| formula | symmetry | case | method | remark | surface formation energy [J/m2] |
|---|---|---|---|---|---|
| SrAu2Sn2 | P21/m | (010) surface, 6.9 Å film | HSE06 | doubtful: it includes the strain energy of another functional's geometry | 0.71 |
| tetragonal ScMg₄Se₅(1 0 0) | I4/mmm, #139 | 7.7 Å film | SOGGA | doubtful: it includes the strain energy of another functional's geometry | 0.86 |
| monoclinic InZnZr₄(0 1 0) | C2/m, #12 | 7.8 Å film | r2SCAN | - | 1.65 |
| orthorhombic In₅TaTi₆(0 1 0) | Cmmm, #65 | 6.6 Å film | PET-OMAD-S (machine-learned potential) | - | 1.25 |
| monoclinic potassium dithiomolybdate (K₂MoO₂S₂) | C2/c, #15 | (0 0 1) face, 8.2 Å film | HSE06 | - | 0.12 |
| orthorhombic Pd₄Ge(1 0 0) | Cmmm, #65 | 8.0 Å film | mBEEF | doubtful: it includes the strain energy of another functional's geometry | 1.20 |
| tetragonal GaTa₄B(1 1 0) | P4/mcc, #124 | 8.5 Å film | PET-MAD-S 1.6 (machine-learned potential) | - | 2.93 |
| monoclinic HfY₅P₆(0 1 0) | C2/m, #12 | 11.7 Å film | LDA | doubtful: it includes the strain energy of another functional's geometry | 1.68 |
| rhombohedral Al₂CuAg₂(0001) | R3̄m, #166 | 10.7 Å film | LDA | doubtful: it includes the strain energy of another functional's geometry | 1.20 |
| AlSiO3 | P-31m | (10-10) surface, 12.3 Å film | SevenNet-l3i5 (machine-learned potential) | - | 1.23 |
| hexagonal ScYCTe(112̄0) | P6₃mc, #186 | 5.5 Å film | GAM | doubtful: it includes the strain energy of another functional's geometry | 0.85 |
| cubic InCuCoSc(1 1 0) | F4̄3m, #216 | 6.6 Å film | MACE-MPA-0 (machine-learned potential) | - | 1.23 |
| rhombohedral SnNiCuAg(101̄0) | R3̄m, #166 | 5.0 Å film | HISS | doubtful: it includes the strain energy of another functional's geometry | 1.07 |
| Ti3MoCu2 | P4/mmm | (110) surface, 6.7 Å film | LDA | doubtful: it includes the strain energy of another functional's geometry | 2.29 |
| IrNi5Zn4 | P4/mmm | (101) surface, 7.8 Å film | LDA | doubtful: it includes the strain energy of another functional's geometry | 2.93 |
| rhombohedral AgAuMgBa(112̄0) | R3m, #160 | 9.5 Å film | r2SCAN | - | 0.68 |
| orthorhombic VMgO₃(1 1 0) | Cmcm, #63 | 18.6 Å film | PET-OMat-S (machine-learned potential) | - | 1.20 |
| trigonal ordered Cs₀.₅Rb₀.₅ZnP(112̄0) | P3̄m1, #164 | 8.1 Å film | PBEsol | - | 0.42 |
| monoclinic TaBa₂Li₃N₄(0 0 1) | C2/c, #15 | 9.6 Å film | PBEsol | - | 0.85 |
| Ir2In5 | C2/c | (001) surface, 3.8 Å film | r2SCAN | - | 0.98 |
| rhombohedral Zr₂Sc₃N₄(101̄1) | R3̄m, #166 | 8.3 Å film | r2SCAN | - | 2.70 |
| orthorhombic InNi₂Zr₂(1 1 0) | Cmmm, #65 | 7.5 Å film | PBEsol | - | 2.10 |
| tetragonal Mn₂GdSi₂(1 0 0) | I4/mmm, #139 | 3.9 Å film | PET-OMat-S (machine-learned potential) | - | 2.43 |
| Li2O | Pnma | (001) surface, 8.7 Å film | WC | doubtful: it includes the strain energy of another functional's geometry | 0.66 |